Computed values

hybrid DFT (HSE06) gives a defect pair of a vacancy and a vacancy in Si-I (charge +1, spin 1/2, about C2h symmetry, nucleus: Si with 4 Si at 2.34 to 2.38 Å, 3.86 Å from the atom with the most spin, mean of 4 alike) (remark: the ground state is unsure; not the lowest state that a search found; the isotropic part lacks core polarization) a ²⁹Si Fermi contact term of -18.4 MHz and a silicon-29 dipolar hyperfine coupling constant (A∥ − A_iso)/2 of -1.58 MHz. PBEsol on HSE06 geometries gives the Fe interstitial in beta-Si3N4 (charge +2, spin 2, about Ci symmetry, nucleus: Si with 4 N at 1.70 to 1.77 Å, 2.83 Å from the atom with the most spin, mean of 2 alike, the lower in isotropic coupling's size of 2 such) (remark: the isotropic part lacks core polarization) a ²⁹Si Fermi contact term of 0.42 MHz and a silicon-29 dipolar hyperfine coupling constant (A∥ − A_iso)/2 of -0.60 MHz. r2SCAN on HSE06 geometries gives Cl on C's site in 4H-SiC [P63mc] (4H polytype, charge 0, spin 1/2, on the hexagonal site of C, about Cs symmetry, nucleus: Si with 3 C at 1.83 Å, 1 Cl at 2.51 Å and 3 Si at 2.63 to 2.64 Å, with the most spin) (remark: the isotropic part lacks core polarization) a ²⁹Si Fermi contact term of -165 MHz and a silicon-29 dipolar hyperfine coupling constant (A∥ − A_iso)/2 of -45.8 MHz. hybrid DFT (HSE06) gives a Fe atom occupying a Si lattice site in sinoite (Si2N2O) (charge -1, spin 5/2, about C1 symmetry, nucleus: Si with 1 O at 1.58 Å and 3 N at 1.73 to 1.74 Å, 3.18 Å from the atom with the most spin) (remark: the isotropic part lacks core polarization) a ²⁹Si Fermi contact term of -5.01 MHz and a silicon-29 dipolar hyperfine coupling constant (A∥ − A_iso)/2 of -0.77 MHz. hybrid DFT (HSE06) predicts that a defect pair of a Ge atom occupying a Si lattice site and a P atom occupying a Si lattice site in low quartz (SiO2) (charge 0, spin 1/2, about C1 symmetry, nucleus: Si with 4 O at 1.60 to 1.62 Å, 3.19 Å from the atom with the most spin) (remark: this charge is never the stable one; the isotropic part lacks core polarization) has a ²⁹Si Fermi contact term of -31.6 MHz and a silicon-29 dipolar hyperfine coupling constant (A∥ − A_iso)/2 of -1.76 MHz. hybrid DFT (HSE06) gives a defect pair of a Ge vacancy and a Si vacancy in zinc-blende SiGe [F-43m] (an ordered alloy, charge -1, spin 1/2, about C1 symmetry, nucleus: Si with 4 Ge at 2.39 to 2.43 Å, 5.88 Å from the atom with the most spin) (remark: the ground state is unsure; sensitive to the k-mesh; the isotropic part lacks core polarization) a ²⁹Si Fermi contact term of -27.2 MHz and a silicon-29 dipolar hyperfine coupling constant (A∥ − A_iso)/2 of -6.07 MHz.